Compound & Symmetry & System & Theory & Remark & Result & observed \\
\hline
CsNaF2 (11-20) & R-3m & t_film = 9.5 Å & GGA-PBEsol & doubtful: the pseudopotential, basis or grid may have caused an error & calculated minimum vertical band gap 4.851 eV & - \\
Li3AgC2O6 & P1 & - & SevenNet-0 (machine-learned potential) & - & θD from the mean sound velocity 327.6 K & - \\
HfZrTiN3 & Imm2 & (010) surface, 8.9 Å film & PET-MAD-S 1.6 (machine-learned potential) & - & surface energy 1.36 J/m² & - \\
B1 RbF & - & - & HSE06@PBE & - & calculated energy band gap 7.79 eV & band gap 10.3 eV (NaCl structure) \\
Ir2Cu (101) & I4/mcm & t_film = 8.8 Å & GGA-PBEsol & - & mean nearest-neighbour (NN) spacing 2.472 Å; film thickness (nucleus to nucleus) 8.324 Å; shortest interatomic contact 2.397 Å & - \\
HfGe2N4 & Fd-3m & - & BLYP & - & hole effective mass mh* harmonically averaged over directions 0.919 m₀ & - \\
SnGe3Si2N8 & Pm & neutral N vacancy (site 8 of 8), 28-atom cell, from the pure elements & MACE-MPA-0 (machine-learned potential) & - & energy of formation 2.06 eV & - \\
InP & - & slab model of the (110) surface, slab thickness of about 8 Å & PW91 & - & calculated energy band gap 0.00 eV & - \\
LiMgAs (110) & F-43m & t_film = 8.8 Å & HSE06@PBE & - & calculated energy band gap 2.16 eV & - \\
hexagonal close-packed Ni (11-20) & - & t_film = 6.2 Å & GGA-PBE & - & spin polarisation near the Fermi level -80.16 %; largest atomic spin magnetic moment 0.737 μ_B & - \\
CoNi2S4 & I41/amd & iron replacing cobalt (FeCo), 1/4 substitution & LAK & doubtful & density of states within about 0.4 eV of the Fermi energy 0.490 states/eV per atom & - \\
MoPtNi & Imm2 & - & DFT-LDA & - & density of states within about 0.2 eV of the Fermi energy 0.673 states/eV per atom; avg. Fermi velocity vF 4.256 10⁵ m/s & - \\
Ga2AlPAs2 & P3m1 & neutral copper at an interstitial site (Cu_i), simulation box of 24 atoms & GGA-PBEsol & - & calculated energy gap between occupied and unoccupied states 0.000 eV & - \\
Zn4S3Se (010) & Cm & t_film = 5.8 Å & DFT-LDA & - & E_vac − E_VBM 6.18 eV & - \\
spinel ZnIn2O4 & Fd-3m & - & GGA-PBE & - & G_VRH 58.13 GPa; Hill-averaged Young's modulus 152.5 GPa; elastic stiffness c11 194.7 GPa; elastic stiffness c12 105.0 GPa; elastic stiffness c44 69.14 GPa; Poisson's ratio (Voigt–Reuss–Hill average) 0.312 & - \\
L10 NiFe (110) & P4/mmm & t_film = 7.0 Å & GGA-PBEsol & - & mean nearest-neighbour (NN) spacing 2.431 Å; film thickness (nucleus to nucleus) 5.216 Å; shortest interatomic contact 2.421 Å & - \\